[r2SCAN-D4/SMD//B3LYP-D4 with no outer waters] aqueous conversion of [Al(HO2)2(H2O)4]⁺ (octahedral, singlet, ligand bound by 2 O, protonated at O ×2) to [Al(HO2)2(H2O)3]⁺ (trigonal bipyramidal, singlet, ligand bound by 2 O, protonated at O ×2), balanced by liquid water; ligand, in any protonation state: peroxide (remark: not checked against measurements): standard Gibbs energy change at 25 °C = 18.2 kJ/mol
[LC-ωPBE-D3(BJ)/SMD//B3LYP-D4 with no outer waters] aqueous conversion of [Ga(C2H4NO2)(H2O)4]²⁺ (octahedral, singlet, ligand bound by 1 amine N and 1 carboxyl O) to [Ga(C2H5NO2)(OH)(H2O)4]²⁺ (octahedral, singlet, ligand bound by 1 carboxyl O, protonated at amine N), balanced by liquid water; ligand, in any protonation state: glycinate (remark: not checked against measurements): standard Gibbs energy change at 25 °C = 11.8 kJ/mol
[ωB97M-V/SMD//B3LYP-D4 with 12 explicit outer waters and a learned potential's vibrations] the aqueous conversion of [Fe(NH3)(OH)(H2O)3]⁺ (trigonal bipyramidal, quintet) to [Fe(NH3)(OH)(H2O)4]⁺ (octahedral, quintet), balanced by liquid water (remark: not checked against measurements; unsure by about 10 kJ/mol): standard Gibbs energy change at 25 °C = 7.0 kJ/mol
[r2SCAN-D4/SMD//B3LYP-D4 with no outer waters] aqueous conversion of [ZrCl3(OH)2(H2O)]⁻ (octahedral, singlet) to [ZrCl3(OH)2(H2O)2]⁻ (pentagonal bipyramidal, singlet), water gained or lost referenced to the liquid (remark: not checked against measurements): standard Gibbs energy change at 25 °C = 35.4 kJ/mol
[LC-ωPBE-D3(BJ)/SMD//B3LYP-D4 with no outer waters] aqueous conversion of [Y(H2PO4)(H2O)7]²⁺ (square antiprismatic, singlet, ligand bound by 1 phosphoryl O, protonated at phosphoryl O ×2) to [Y(H2PO4)(H2O)8]²⁺ (tricapped trigonal prismatic, singlet, ligand bound by 1 phosphoryl O, protonated at phosphoryl O ×2), balanced by liquid water; ligand, in any protonation state: phosphate (remark: not checked against measurements): standard Gibbs energy change at 25 °C = 18.7 kJ/mol
[ωB97M-V/SMD//B3LYP-D4 with no outer waters] aqueous conversion of [Bi(OH)2(H2O)4]⁺ (roughly octahedral, singlet) to [Bi(OH)2(H2O)3]⁺ (square pyramidal, singlet), water gained or lost referenced to the liquid (remark: not checked against measurements): standard Gibbs energy change at 25 °C = -12.7 kJ/mol
[r2SCAN-D4/SMD//B3LYP-D4 with no outer waters] aqueous conversion of [Ce(C6H4O2)(OH)(H2O)4] (distorted pentagonal bipyramidal, doublet, ligand bound by 2 phenolic O) to [Ce(C6H4O2)(OH)(H2O)3] (trigonal prismatic, doublet, ligand bound by 2 phenolic O), balanced by liquid water; ligand, in any protonation state: catecholate (remark: not checked against measurements; Ce's f orbital was held fixed, which can move it by several kJ/mol): standard Gibbs energy change at 25 °C = -2.8 kJ/mol
[r2SCAN-D4/SMD//B3LYP-D4 with no outer waters] aqueous conversion of [VO(H3SiO4)(OH)2] (tetrahedral, singlet, ligand bound by 1 O, protonated at O ×3) to [VO2(H3SiO4)(H2O)3] (octahedral, singlet, ligand bound by 1 O, protonated at O ×3), balanced by liquid water; ligand, in any protonation state: silicate (remark: not checked against measurements): standard Gibbs energy change at 25 °C = 34.5 kJ/mol
[LC-ωPBE-D3(BJ)/SMD//B3LYP-D4 with no outer waters] aqueous conversion of [Ta(C4H4O5)(OH)3(H2O)] (distorted octahedral, singlet, ligand bound by 1 alcohol O and 1 carboxyl O, protonated at carboxyl O) to [Ta(C4H4O5)(OH)3] (octahedral, singlet, ligand bound by 1 alcohol O and 2 carboxyl O, protonated at carboxyl O), balanced by liquid water; ligand, in any protonation state: L-malate (remark: not checked against measurements): standard Gibbs energy change at 25 °C = -4.3 kJ/mol
[ωB97M-V/SMD//B3LYP-D4 with 12 explicit outer waters and a learned potential's vibrations] aqueous conversion of [Zn(C4H4O4)(H2O)5] (octahedral, singlet, ligand bound by 1 carboxyl O) to [Zn(C4H4O4)(H2O)4] (octahedral, singlet, ligand bound by 2 carboxyl O), balanced by liquid water; ligand, in any protonation state: succinate (remark: not checked against measurements; unsure by about 10 kJ/mol): standard Gibbs energy change at 25 °C = 20.0 kJ/mol
[PBE0-D3(BJ)/SMD//B3LYP-D4 with no outer waters] aqueous conversion of [CrF2(H2O)3] (square pyramidal, quintet) to [CrF2(H2O)4] (octahedral, quintet), water gained or lost referenced to the liquid (remark: not checked against measurements): standard Gibbs energy change at 25 °C = 13.9 kJ/mol
[ωB97M-V/SMD//B3LYP-D4 with 12 explicit outer waters and a learned potential's vibrations] aqueous conversion of [Cu(C2F3O2)(H2O)3] (tetrahedral, singlet, ligand bound by 1 carboxyl O) to [Cu(C2F3O2)(H2O)2] (trigonal planar, singlet, ligand bound by 1 carboxyl O), balanced by liquid water; ligand, in any protonation state: trifluoroacetate (remark: not checked against measurements; unsure by about 10 kJ/mol): standard Gibbs energy change at 25 °C = 5.0 kJ/mol
[ωB97M-V/SMD//B3LYP-D4 with no outer waters] the aqueous conversion of [Zn(C4H4O6)(OH)(H2O)3]⁻ (distorted trigonal bipyramidal, singlet, ligand bound by 1 carboxyl O, protonated at alcohol O ×2) to [Zn(C4H4O6)(OH)(H2O)2]⁻ (trigonal bipyramidal, singlet, ligand bound by 1 alcohol OH and 1 carboxyl O, protonated at alcohol O and coordinated alcohol O), balanced by liquid water; ligand, in any protonation state: L-tartrate (remark: not checked against measurements): standard Gibbs energy change at 25 °C = -8.9 kJ/mol
[r2SCAN-D4/SMD//B3LYP-D4 with no outer waters] aqueous conversion of [Cu(S2O3)(H2O)3]⁻ (roughly seesaw, singlet, ligand bound by 1 S) to [Cu(S2O3)(H2O)]⁻ (linear, singlet, ligand bound by 1 S), balanced by liquid water; ligand, in any protonation state: thiosulfate (remark: not checked against measurements): standard Gibbs energy change at 25 °C = 4.5 kJ/mol
[ωB97M-V/SMD//B3LYP-D4 with no outer waters] aqueous conversion of [Ru(C10H12N2O8)(H2O)]⁻ (octahedral, doublet, ligand bound by 2 amine N and 3 carboxyl O) to [Ru(C10H12N2O8)]⁻ (octahedral, doublet, ligand bound by 2 amine N and 4 carboxyl O), balanced by liquid water; ligand, in any protonation state: ethylenediaminetetraacetate (remark: not checked against measurements): standard Gibbs energy change at 25 °C = -17.7 kJ/mol
[PBE0-D3(BJ)/SMD//B3LYP-D4 with no outer waters] aqueous conversion of [Fe(NH3)3(OH)(H2O)]⁺ (trigonal bipyramidal, quintet) to [Fe(NH3)3(OH)]⁺ (tetrahedral, quintet), water gained or lost referenced to the liquid (remark: not checked against measurements): standard Gibbs energy change at 25 °C = -2.9 kJ/mol